BaCaZr2O6 (space group Amm2) | PBE | effective mass of electrons 0.75 m₀
Pb2ScVO6 (space group #38), on the lattice of Pb2ScNbO6 | r2SCAN | effective mass of electrons 1.85 m₀
Mg3GeO4 (space group #8) | LDA | effective mass of electrons 0.40 m₀
La2AsF2Cl (space group #99) | rVV10 (remark: doubtful: the gap is so narrow that the bands may be inverted) | effective mass of electrons 0.23 m₀
ordered Rb0.6Na0.4Br (space group #139), +1.5% biaxial strain in the (001) plane | RPBE | effective mass of electrons 0.42 m₀
Li2H2OS (space group #6) | PBE | effective mass of electrons 0.53 m₀
CdZnTiSe4 (space group I-4), -1.5% biaxial strain in the (001) plane | PBEsol (remark: doubtful) | effective mass of electrons 0.94 m₀
HfSnS4 (space group #164), at 2 GPa | LDA+SOC | effective mass of electrons 0.41 m₀
LiAg7O4 (space group #166) | PBEsol | effective mass of electrons 1.56 m₀
HfNiSi (space group #216) | PBEsol | effective mass of electrons 0.62 m₀
PbGe3O8 (space group #65) | PBEsol (remark: doubtful: the gap is so narrow that the bands may be inverted) | effective mass of electrons 0.14 m₀
B1 AgCl | revPBE+D3(BJ) | effective mass of electrons 0.28 m₀; vs observed: electron mass 0.43 m_e (polaron mass, cyclotron resonance)
HfGeO4 (space group #125) | PBEsol (remark: doubtful) | effective mass of electrons 0.54 m₀
GeSi11 (space group #115) | WC (remark: doubtful) | effective mass of electrons 0.26 m₀
PbCdTe2 (space group #8) | PBE | effective mass of electrons 0.78 m₀
ordered CdScIn0.5Ga0.5O4 (space group #12), -3% biaxial strain in the (010) plane, other dimensions held | WC | effective mass of electrons 0.26 m₀